bare Ge(100), with buckled dimers (p(2×2)), etch step COF2(g) → COF (on 1 Ge) + F (on 1 Ge) (COF2 breaking its C-F bond), 1.28 nm² cell
functional: HSE06-D3(BJ)//r2SCAN+rVV10
remark: not checked against measurements
adsorption energy before reaction (negative if bound): -0.34 eV
reaction energy (from the separated reactants to the product): -1.81 eV

OH-covered 4H-SiC(0001) (one OH on each outermost Si), etch step (*C)3Si(OH) + HF(g) → (*C)3SiF + H2O(g) (HF replacing OH), 0.98 nm² slab model
functional: HSE06-D3(BJ)//r2SCAN+rVV10
remark: not checked against measurements; on the hexagonally stacked one of this polytype's two terraces
adsorption energy before reaction (negative if bound): -0.48 eV
reaction energy (from the separated reactants to the separated products): -0.10 eV
reaction energy (from the separated reactants to the adsorbed products, before desorption): -0.56 eV
desorption energy of the gaseous product: 0.45 eV

otherwise H-covered Si(110), reaction GeH4(g) → GeH3* + H* (dissociative adsorption) at two bonded surface atoms (bare Si and bare Si), 1.25 nm² cell
functional: HSE06-D3(BJ)//r2SCAN+rVV10
remark: not checked against measurements
adsorption energy before reaction (negative if bound): -0.49 eV
reaction energy (from the separated reactants to the product): -2.58 eV

amorphous SiO2 with 4.1 OH per nm², reaction (O)2Hf(NEtMe)2* + H2O → (O)2Hf(NEtMe)(OH)* + HNEtMe (co-reactant's ligand exchange; following O-H* + Hf(NEtMe)4 → O-Hf(NEtMe)3* + HNEtMe and then O-H* + O-Hf(NEtMe)3* → (O)2Hf(NEtMe)2* + HNEtMe; the grafted Hf is bonded to two O of the surface), 1.45 nm² cell
functional: ωB97M-V//r2SCAN+rVV10
remark: not checked against measurements; one patch of a glass that a learned potential made; the reference surface relaxed to a lower form
adsorption energy before reaction (negative if bound): -0.87 eV
reaction energy (from the separated reactants to the separated products): -0.20 eV
reaction energy (from the separated reactants to the separated products, at the best site found): -0.40 eV
reaction energy (from the separated reactants to the adsorbed products, before desorption): -1.43 eV
desorption energy of the gaseous product: 1.23 eV

aminated monoclinic HfO2(001), with 3.8 bridging NH2 and 3.8 bridging OH per nm², etch step *Hf + *NH2 + HF(g) → *Hf-F + NH3(g) (HF turning NH2 into NH3), 1.06 nm² cell
functional: HSE06-D3(BJ)//r2SCAN+rVV10
remark: not checked against measurements; the surface is metastable, as it has a lower form
adsorption energy before reaction (negative if bound): -0.33 eV
reaction energy (from the separated reactants to the separated products): -0.21 eV
reaction energy (from the separated reactants to the separated products, at the best site found): -0.94 eV
reaction energy (from the separated reactants to the adsorbed products, before desorption): -1.37 eV

AlN(10-10), with one NH2 on each top Al and one H on each top N, reaction N-H* + SiH2Cl2 → N-SiH2Cl* + HCl (first ligand exchange), 0.93 nm² cell
functional: ωB97M-V//r2SCAN+rVV10
remark: not checked against measurements
adsorption energy before reaction (negative if bound): -1.01 eV
reaction energy (from the separated reactants to the separated products): -0.06 eV
reaction energy (from the separated reactants to the separated products, at the best site found): -0.24 eV
reaction energy (from the separated reactants to the adsorbed products, before desorption): -0.45 eV
desorption energy of the gaseous product: 0.39 eV

clean GaAs(001) beta2(2x4), reaction In(CH3)3(g) → In(CH3)2* + CH3* (dissociative adsorption) at the two atoms of one dimer (bare As and bare As), upper dimer, 2.55 nm² supercell
functional: rev-vdW-DF2//r2SCAN+rVV10
remark: not checked against measurements
adsorption energy before reaction (negative if bound): -0.58 eV
reaction energy (from the separated reactants to the product): -1.24 eV

Si0.5Ge0.5(100), with OH on each dimer's Si and H on its Ge, on alternate sides of the row, reaction O-H* + SiMe3(NMe2) → O-SiMe3* + HNMe2 (first ligand exchange), 1.22 nm² cell
functional: RPBE//r2SCAN+rVV10
remark: not checked against measurements; one random arrangement of the alloy
adsorption energy before reaction (negative if bound): -0.02 eV
reaction energy (from the separated reactants to the separated products): -0.61 eV
reaction energy (from the separated reactants to the separated products, at the best site found): -0.44 eV
reaction energy (from the separated reactants to the adsorbed products, before desorption): -0.54 eV
desorption energy of the gaseous product: -0.07 eV